- Mn4CoB2P (I4/mcm, tetragonal): r2SCAN meta-GGA mass density 6.77 g/cm3, energy of cohesion 4.65 eV/atom, DOS at the Fermi level 0.32 per eV per atom
- ordered Se4I0.5Br0.5 (P1, triclinic): r2SCAN, of the electrons alone, at long wavelengths optical index n 2.822, birefringence 0.696